DFT results

C2H6Cd [P2_1/c] was studied in MS2, where its electron effective mass m* equals 0.77 m₀.